DFT results

Zn3Pd2Rh in P4/mmm; r2SCAN; states at the Fermi level per eV per atom of its element (Rh 4d) 0.23; states at the Fermi level per eV per atom of its element (Pd 4d) 0.15; states at the Fermi level per eV per atom of its element (Zn 3d) 0.007
Al4Ni15Sb in P4/mmm; r2SCAN; states at the Fermi level per eV per atom of its element (Ni 3d) 0.58; states at the Fermi level per eV per atom of its element (Al 3p) 0.15; states at the Fermi level per eV per atom of its element (Sb 5s) 0.021; states at the Fermi level per eV per atom of its element (Sb 5p) 0.15
Sr2NiSn8 in P4/mmm; r2SCAN; states at the Fermi level per eV per atom of its element (Sr 4d) 0.25; states at the Fermi level per eV per atom of its element (Ni 3d) 0.51; states at the Fermi level per eV per atom of its element (Sn 5s) 0.071; states at the Fermi level per eV per atom of its element (Sn 5p) 0.32
Mn3TeS8 in R-3m; r²SCAN+rVV10; states at the Fermi level per eV per atom of its element (Mn 3d) 0.25; states at the Fermi level per eV per atom of its element (Te 5s) 0.13; states at the Fermi level per eV per atom of its element (Te 5p) 0.025; states at the Fermi level per eV per atom of its element (S 3p) 0.21
NiTh in Pnma; r2SCAN; states at the Fermi level per eV per atom of its element (Th 6d) 0.82; states at the Fermi level per eV per atom of its element (Th 5f) 0.24; states at the Fermi level per eV per atom of its element (Ni 3d) 0.31
Na2CeSnBr8 in P2/m; r²SCAN+rVV10; states at the Fermi level per eV per atom of its element (Ce 5d) 0.14; states at the Fermi level per eV per atom of its element (Ce 4f) 5.07; states at the Fermi level per eV per atom of its element (Sn 5s) 1.09; states at the Fermi level per eV per atom of its element (Sn 5p) 0.013; states at the Fermi level per eV per atom of its element (Br 4p) 0.26
Ir2HfSi2 in P4/nmm; r2SCAN; states at the Fermi level per eV per atom of its element (Hf 5d) 1.06; states at the Fermi level per eV per atom of its element (Ir 5d) 0.30; states at the Fermi level per eV per atom of its element (Si 3p) 0.19
Au3Ag2La4 in C2/m; r2SCAN; states at the Fermi level per eV per atom of its element (La 5d) 1.22; states at the Fermi level per eV per atom of its element (La 4f) 0.14; states at the Fermi level per eV per atom of its element (Ag 4d) 0.051; states at the Fermi level per eV per atom of its element (Au 5d) 0.067
Zn3MgSr in P42/mmc; r2SCAN; states at the Fermi level per eV per atom of its element (Sr 4d) 0.95; states at the Fermi level per eV per atom of its element (Zn 3d) 0.006
LaCuP2 in Fmm2; r2SCAN; states at the Fermi level per eV per atom of its element (La 5d) 0.15; states at the Fermi level per eV per atom of its element (La 4f) 0.057; states at the Fermi level per eV per atom of its element (Cu 3d) 0.096; states at the Fermi level per eV per atom of its element (P 3p) 0.22
K3CrS4 in Fmm2; r²SCAN+rVV10; states at the Fermi level per eV per atom of its element (Cr 3d) 2.09; states at the Fermi level per eV per atom of its element (S 3p) 0.60
PdNi3Ti2HfAs4 in Pm; r2SCAN; states at the Fermi level per eV per atom of its element (Hf 5d) 0.26; states at the Fermi level per eV per atom of its element (Ti 3d) 0.49; states at the Fermi level per eV per atom of its element (Ni 3d) 0.20; states at the Fermi level per eV per atom of its element (Pd 4d) 0.072; states at the Fermi level per eV per atom of its element (As 4s) 0.006; states at the Fermi level per eV per atom of its element (As 4p) 0.064
Sn2AlGaCa3 in Imm2; r2SCAN; states at the Fermi level per eV per atom of its element (Ca 3d) 0.28; states at the Fermi level per eV per atom of its element (Ga 4s) 0.047; states at the Fermi level per eV per atom of its element (Ga 4p) 0.23; states at the Fermi level per eV per atom of its element (Al 3p) 0.21; states at the Fermi level per eV per atom of its element (Sn 5s) 0.002; states at the Fermi level per eV per atom of its element (Sn 5p) 0.16
Ti2Ir5Ge in Pbam; r2SCAN; states at the Fermi level per eV per atom of its element (Ti 3d) 0.21; states at the Fermi level per eV per atom of its element (Ir 5d) 0.44; states at the Fermi level per eV per atom of its element (Ge 4s) 0.011; states at the Fermi level per eV per atom of its element (Ge 4p) 0.092
Sr5Pt2Au in I4/mcm; r2SCAN; states at the Fermi level per eV per atom of its element (Sr 4d) 0.54; states at the Fermi level per eV per atom of its element (Pt 5d) 0.12; states at the Fermi level per eV per atom of its element (Au 5d) 0.038
La2Rh4SnGe3 in P-4m2; r2SCAN; states at the Fermi level per eV per atom of its element (Ge 4p) 0.38
Pd6LaGe4 in P-6m2; r2SCAN; states at the Fermi level per eV per atom of its element (La 5d) 0.85; states at the Fermi level per eV per atom of its element (La 4f) 0.060; states at the Fermi level per eV per atom of its element (Pd 4d) 0.33; states at the Fermi level per eV per atom of its element (Ge 4s) 0.055; states at the Fermi level per eV per atom of its element (Ge 4p) 0.47
Fe3MnP2 in Pmc21; r2SCAN; states at the Fermi level per eV per atom of its element (Mn 3d) 0.43; states at the Fermi level per eV per atom of its element (Fe 3d) 0.84; states at the Fermi level per eV per atom of its element (P 3p) 0.068
Ho4LiGe4 in Pnma; r2SCAN; states at the Fermi level per eV per atom of its element (Ho 5d) 0.61; states at the Fermi level per eV per atom of its element (Ge 4s) 0.009; states at the Fermi level per eV per atom of its element (Ge 4p) 0.16
RhNiCaAs2 in I-4m2; r2SCAN; states at the Fermi level per eV per atom of its element (Ca 3d) 0.40; states at the Fermi level per eV per atom of its element (Ni 3d) 1.05; states at the Fermi level per eV per atom of its element (Rh 4d) 1.13; states at the Fermi level per eV per atom of its element (As 4s) 0.047; states at the Fermi level per eV per atom of its element (As 4p) 0.43
NiPTe in Pbcn; r²SCAN+rVV10; states at the Fermi level per eV per atom of its element (Ni 3d) 0.39; states at the Fermi level per eV per atom of its element (P 3p) 0.10; states at the Fermi level per eV per atom of its element (Te 5s) 0.016; states at the Fermi level per eV per atom of its element (Te 5p) 0.23
AuBaSi in P213; r2SCAN; states at the Fermi level per eV per atom of its element (Ba 5d) 0.36; states at the Fermi level per eV per atom of its element (Au 5d) 0.093; states at the Fermi level per eV per atom of its element (Si 3p) 0.44
Bi4PtPd2 in R-3m; r2SCAN; states at the Fermi level per eV per atom of its element (Pd 4d) 0.29; states at the Fermi level per eV per atom of its element (Pt 5d) 0.42; states at the Fermi level per eV per atom of its element (Bi 6s) 0.055; states at the Fermi level per eV per atom of its element (Bi 6p) 0.53
Ba2HfIrO6 in R-3m; r2SCAN; states at the Fermi level per eV per atom of its element (Ba 5d) 0.047; states at the Fermi level per eV per atom of its element (Hf 5d) 0.056; states at the Fermi level per eV per atom of its element (Ir 5d) 1.98; states at the Fermi level per eV per atom of its element (O 2p) 0.21